With LAK on r2SCAN geometries, we obtain for an O atom (bonded to 2 In and 1 Ga; 3.88 Å from the defect) at interstitial H (charge -1; as a hydroxyl; nearest metals Zn at 2.4 Å, Ga at 2.5 Å, In at 2.5 Å, In at 3.0 Å and Ga at 3.2 Å) in a-In–Ga–Zn–O with cation ratio In:Ga:Zn = 2:2:1 (remark: such values missed their lab check; a learned potential made the glass; it may ionize in a larger cell; metals trap two of the electrons, and in HSE06 such forms are almost never as stable as charge +1) a C_Q(¹⁷O) of 4.38 MHz.
With DFT-r2SCAN, we obtain for an O atom (bonded to 1 In, 1 Ga and 2 Zn; to 1 In, 2 Ga and 1 Zn without the defect; 3.66 Å from the defect) at interstitial H (charge -1; as a hydroxyl; nearest metals Ga at 2.4 Å, In at 2.5 Å, Zn at 2.6 Å, In at 2.6 Å and Ga at 3.5 Å) in InGaZnO4 (amorphous, quench rate = 3 K/ps) (remark: such values missed their lab check; a learned potential made the glass; metals trap two of the electrons, and in HSE06 such forms are almost never as stable as charge +1; includes a lasting rearrangement of the glass) a C_Q(¹⁷O) of -3.82 MHz and an asymmetry parameter η of the electric field gradient tensor of 0.78.
With DFT-r2SCAN, we obtain for an O atom (bonded to 3 Ga; 3.51 Å from the defect) at interstitial H (charge +1; as a hydroxyl; nearest metals Ga at 2.5 Å, In at 2.7 Å, Ga at 2.8 Å, In at 3.1 Å and Ga at 3.2 Å) in a-In–Ga–Zn–O with cation ratio In:Ga:Zn = 1:4:1 (remark: such values missed their lab check; a learned potential made the glass) a C_Q(¹⁷O) of 6.55 MHz and an asymmetry parameter η of the electric field gradient tensor of 0.10.
With LAK on r2SCAN geometries, we obtain for an O atom (bonded to 2 In and 2 Zn; 3.80 Å from the defect) at an O vacancy holding two H (charge +2; as one H on metal and a hydroxyl; the missing O was bonded to 2 In and 2 Zn; nearest metals Zn at 1.9 Å, In at 2.2 Å, In at 2.2 Å, Zn at 2.6 Å and Zn at 3.5 Å) in a-In–Ga–Zn–O with cation ratio In:Ga:Zn = 2:1:1 (remark: such values missed their lab check; a learned potential made the glass) a C_Q(¹⁷O) of 2.75 MHz.